First-principles data

Nb by r2SCAN + Boltzmann transport (remark: the phonons aren't converged; the mean free path is too short for Boltzmann transport to be reliable) → phonon contribution to the electrical resistivity at 295 K 19.6 uOhm cm, phonon contribution to the electrical resistivity at 373 K 24.9 uOhm cm, phonon contribution to the electrical resistivity at 673 K 44.2 uOhm cm
non-crystalline SiO2 of normal mass density from a bond-switching simulation, reaction Si-O + HF → Si-F + H-O of one molecule with one Si-O bond, for one representative 1.61 Å Si–O bond, attacked Si coordinated by 4 O, leaving O by 2 Si, Si–O–Si angle 141° by r2SCAN+rVV10 (remark: barely checked against measurements; the glass is a bond-switching model; probably about 0.2 eV too low, to judge by coupled cluster on molecules; the highest of 2 saddles) → transition-state energy relative to the gas-phase molecule and pristine glass 1.14 eV, activation energy relative to the molecule's lowest-energy state next to the bond 1.49 eV
reaction Rh(CH2CHCH2)3(g) + Al(C2H5)3(g) → RhAl(s) + 5/2 CH3CHCH2(g) + 15/4 C2H4(g) by ωB97M-V with measured sublimation enthalpies and rev-vdW-DF2's formation energy of the solid (remark: this method missed its lab check) → reaction enthalpy at 298 K -1.82 eV
α-PbO2-type TiO2 with 4 Ta for Ti and 1 Ti vacancy in 12 formula units, lowest-energy config. found, stress σ = 0, s.g. P1 by r2SCAN+rVV10 (remark: not checked against measurements; the α-PbO2-type cell's phonons weren't tested) → smallest unit-cell parameter 4.608 Å, intermediate lattice parameter 4.958 Å, lattice constant along the longest crystallographic axis 5.584 Å, V_cell/Z 31.90 Å3, maximum deviation of the atoms from their ideal crystallographic positions 0.25 Å